r2SCAN gives S at a Σ = 13 (510)[001] symmetric tilt GB in face-centred cubic Cu (interstitial site of lowest energy, 1 impurity atom per 0.98 nm²) (remark: this method missed its lab check) a segregation energy from a substitutional site in bulk Cu (negative if bound) of -0.83 eV.
RPBE predicts that cobalt at the coincidence-lattice interface of copper (111) with the titanium-terminated (111) face of TiN (1 solute per 0.66 nm², 4:3 surface unit cell match, twist angle 30°, TiN strain -2.4% and -2.4%) (remark: not checked against measurements; an idealized interface, with no sites tried inside the TiN) has a segregation energy from a substitutional site in bulk Cu (negative if bound) (most stable site) of -0.38 eV.